Simulation summary

compound; system; theory; remark; result
Sb substituting for one Ni atom 2.0 Å beneath the (111) surface of ferromagnetic Ni; -; rev-vdW-DF2; -; "height of Sb above the clean surface's top atoms -1.90 Å; displacement of Sb from the lattice site 0.09 Å; distance from Sb to the nearest Ni 2.52 Å; Bader charge of Sb 0.54 e; change in the slab's magnetic moment -3.4 μB; largest displacement of a host atom 0.19 Å"
Sb_Si defect 1.6 Å beneath the Ni/Si-terminated (010) surface of NiSi; unit cell with b < a < c; rev-vdW-DF2; metastable, as a structure with a displaced host atom lies lower; "height of Sb above the clean surface's top atoms -1.45 Å; displacement of Sb from the lattice site 0.21 Å; distance from Sb to the nearest Ni 2.43 Å; distance from Sb to the nearest Si 2.81 Å; Bader charge of Sb 0.42 e; largest displacement of a host atom 0.35 Å"